{"formula": "Ta3W13", "sg": "Amm2, #38", "case": "at 2.5 GPa", "xc": "GGA-PBEsol", "density of states within about 0.4 eV of the Fermi level [states/eV per atom]": 0.407}
{"formula": "Hf5Ge3", "sg": "P63/mcm, #193", "case": "at 4 GPa", "xc": "GGA-PBEsol", "volume [Å³ per atom]": 18.0}
{"formula": "TiNi6Ge", "sg": "P4/mmm, #123", "xc": "PET-OMat-S (machine-learned potential)", "bulk modulus [GPa]": 191}
{"formula": "ScPd2Al3", "sg": "P6/mmm, #191", "xc": "r²SCAN-L", "volume [Å³ per atom]": 16.6}